Within DFT-PBEsol, the (100) surface of TiPtSi2 in Pmn21 (8.0 Å film) is found to have a work function of 4.45 eV.
Within DFT-HSE06, a (11-20)-oriented surface of Y3N2 in R-3m (6.9 Å slab) is found to have a work function of 2.93 eV.
The (110) surface of Ir7Rh3 in C2/m (11.0 Å film) was studied in optB86b-vdW, where its work function equals 5.52 eV.
Within r²SCAN+rVV10, a (10-10)-oriented surface of PdSn in P6_3/mmc (3.5 Å slab) is found to have a work function of 4.54 eV.
A (110) surface slab of Y5PdTe4 (~13 Å thick, indexed on the ordered crystal's axes, outermost Te replaced by Se) was studied in SG4, where its work function equals 2.99 eV.
A (010)-oriented surface of ZrNbNiP in P2_1/m (5.3 Å slab) was studied in TM, where its work function equals 3.72 eV.
Within r²SCAN+SOC, a (100)-oriented surface of Ti2TaW2Mo4 in C2/m (12.7 Å slab) is found to have a work function of 4.21 eV.
A (100)-oriented surface of Ca6AuAg in I4/mmm (13.0 Å slab) was studied in DFT-HSE06, where its work function equals 2.85 eV.
The (110) surface of TiMoC in I41md (6.0 Å film) was studied in DFT-PBEsol, where its work function equals 3.55 eV.
The (100) surface of ScPd7As2 in I4/mmm (8.0 Å film) was studied in DFT-r2SCAN, where its work function equals 4.48 eV.
A (10-10)-oriented surface of SrLa2Cu6 in P6/mmm (19.1 Å slab) was studied in r²SCAN+SOC, where its work function equals 3.30 eV.
Within DFT-HSE06, a (001)-oriented surface of MnPt6Ni5 in P2/m (12.9 Å slab) (remark: doubtful) is found to have a work function of 4.69 eV.